Simulation summary

* Cu₁₂As₄S₁₃ (I4̄3m): r2SCAN g(EF) 0.60 per eV per atom
* VWAs₄ (Cm): r2SCAN g(EF) 0.27 per eV per atom
* Pd3Cu6Au (P21/m): r2SCAN g(EF) 0.30 per eV per atom
* U₂W₃Si₄ (P2₁/c): r2SCAN g(EF) 0.67 per eV per atom
* La₄Mg₇Sn₆ (C2/m): r2SCAN g(EF) 0.39 per eV per atom
* Zr₅Si₃N (P6₃/mcm): r2SCAN g(EF) 0.36 per eV per atom
* Sn₄AsSeS₂ (P2/m): r2SCAN+rVV10 g(EF) 0.31 per eV per atom
* YAuSn (P6₃mc): r2SCAN g(EF) 0.12 per eV per atom
* La₈PdGe₂ (C2/m): r2SCAN g(EF) 0.95 per eV per atom
* Cr₃FeP₄ (Pm): r2SCAN g(EF) 0.34 per eV per atom
* Ta₅Ru₆Cu (Immm): r2SCAN g(EF) 0.55 per eV per atom
* AgIr₂S₄ (Fd3̄m): r2SCAN g(EF) 0.75 per eV per atom
* CuSnAs2 (I-42d): r2SCAN g(EF) 0.57 per eV per atom
* BaIrCu₂ (R3m): r2SCAN g(EF) 0.42 per eV per atom
* La2LuSe3 (P-3m1): r2SCAN+rVV10 g(EF) 0.52 per eV per atom
* AgCuGe₂Te₄ (Fmm2): r2SCAN+rVV10 g(EF) 0.23 per eV per atom